DFT results

optB86b-vdW predicts that Re₃VS₅Se₃ in No. 156 has a density of states within about 0.4 eV of the Fermi energy of 0.759 states/eV per atom and a largest local magnetic moment (spin contribution) of 0.001 μB.
r²SCAN predicts that TaNb5N6 in Imm2 (-3% uniaxial strain along [001]) has a density of states within about 0.4 eV of the Fermi energy of 0.095 states/eV per atom, an energy difference ΔE with respect to the unstrained lattice of 17.27 meV per atom and a σ (uniaxial, tension positive) of -16.89 GPa.
PBEsol gives CaCr4O8 in R-3m a density of states within about 0.4 eV of the Fermi energy of 0.497 states/eV per atom, a spin polarization around the Fermi energy of 99.88 % and a largest local magnetic moment (spin contribution) of 2.552 μB.
r²SCAN predicts that Ga₆SbBi₅ in No. 25 (under uniaxial strain of +1.6% in the [100] direction) has a density of states within about 0.4 eV of the Fermi energy of 0.076 states/eV per atom, an energy difference ΔE with respect to the unstrained lattice of 1.355 meV per atom and a σ (uniaxial, tension positive) of 0.953 GPa.
LDA gives Ti3Mo3Co7 in R3m (-1.5% biaxial strain in the (11-20) plane) a density of states within about 0.4 eV of the Fermi energy of 1.347 states/eV per atom.
r²SCAN gives Hf₅ZrN₆ in No. 10 (under uniaxial strain of -1% in the [010] direction) a density of states within about 0.4 eV of the Fermi energy of 0.283 states/eV per atom, an energy difference ΔE with respect to the unstrained lattice of 1.390 meV per atom and a σ (uniaxial, tension positive) of -3.719 GPa.
LDA gives Re₃MoO₁₂ in No. 229 (remark: doubtful) a density of states within about 0.4 eV of the Fermi energy of 0.188 states/eV per atom.
PBEsol gives HfSn3Se8 in Pmmm (remark: doubtful) a density of states within about 0.4 eV of the Fermi energy of 0.320 states/eV per atom.